the Σ7 (321)[-111] symmetric tilt grain boundary in diamond-cubic Si / DFT-PBEsol (remark: from thin grains and few k-points, so it can be tenths of an eV off) / highest occupied level minus bulk valence band maximum: -0.03 eV / energy of the lowest empty state relative to the bulk conduction-band edge: 0.26 eV
Σ51 (117)[1-10] symmetric tilt grain boundary in rock-salt MgO / DFT-r2SCAN (remark: from thin grains and few k-points, so it can be tenths of an eV off; the two grains' band edges are offset, which narrows the gap) / highest occupied level minus bulk valence band maximum: 0.10 eV / energy of the lowest empty state relative to the bulk conduction-band edge: -1.66 eV